Within DFT (PBEsol), the Sc_i[0] defect in rhombohedral ScInO3 [No. 155] (40-atom cell) is found to have a calculated largest energy gap near the Fermi level of 1.880 eV and a calculated energy gap between occupied and unoccupied states of 0.000 eV.

a (11-20)-oriented trigonal In3As2Sb surface [No. 156] (8.8 Å film) was studied in hybrid DFT (HSE06), where its ionization potential (IP) equals 5.17 eV.

Within DFT (PBEsol), the Sb_Te defect in trigonal Sn3Se2Te [No. 164] (1 in 4) is found to have an a-axis lattice constant of 4.240 Å, a length of lattice vector c of 10.60 Å, a mean dopant–neighbour distance over the 6 closest atoms of 3.044 Å and a change in average atomic volume of -0.842 %.

orthorhombic Sc2AlN3 [No. 71] was studied in DFT (PBE), where its calculated bandgap energy equals 0.54 eV.

Within hybrid DFT (HSE06), trigonal ordered CdS0.5Se0.5 [No. 156] is found to have a calculated largest energy gap near the Fermi level of 1.716 eV and a calculated energy gap between occupied and unoccupied states of 1.716 eV.

A neutral Ge vacancy (site 6 of 6) in SiGe [Cm] (36-atom cell) was studied in DFT (LDA), where its average outward relaxation of the first-neighbor shell around the defect equals -0.319 Å and its maximum host-atom displacement equals 0.453 Å.

A sheet of δ-GaSe [P63mc] (2 layers) was studied in r2SCAN+D3(BJ), where its cleaving energy equals 0.26 J/m^2.

a (100)-oriented tetragonal hafnium oxide surface (5.3 Å film) was studied in DFT (PBE), where its specific surface energy equals 1.92 J/m^2.